Calculated properties

tetragonal SnGeO4 in I-4m2 was studied in rigid-ion Morse (force field) (remark: without LO-TO splitting), where its ω_max(Γ) equals 838 1/cm.
cubic Pt2ZnSn in F-43m (P = 12 GPa) was studied in GGA-PBEsol (remark: without LO-TO splitting), where its ω_max(Γ) equals 186 1/cm.
In2Ga3AlP6 in P3m1 was studied in SevenNet-l3i5 (machine-learned potential) (remark: without LO-TO splitting), where its ω_max(Γ) equals 394 1/cm.
TaN in P63mc was studied in GGA-PBEsol (remark: without LO-TO splitting), where its ω_max(Γ) equals 663 1/cm.
tetragonal TiHfCN in P4/mmm (under biaxial strain of +2.25% in the (001) plane) was studied in MACE-MPA-0 (machine-learned potential) (remark: without LO-TO splitting), where its ω_max(Γ) equals 564 1/cm.
tetragonal BaSrNb2O6 in P4/mmm was studied in MACE-MPA-0 (machine-learned potential) (remark: without LO-TO splitting), where its ω_max(Γ) equals 576 1/cm.
Ga3As2Bi in I-4m2 was studied in GGA-PBE (remark: without LO-TO splitting), where its ω_max(Γ) equals 229 1/cm.
Within GGA-PBEsol, Mg6O5S in P2/m (remark: without LO-TO splitting) is found to have an ω_max(Γ) of 597 1/cm.